DFT results

Q: What does r²SCAN give for Li3LaCe2S6 in C2/m?
A: The opposite-spin valence band edge below the VBM is 1.92 eV and the opposite-spin conduction band edge above the CBM is 0.13 eV.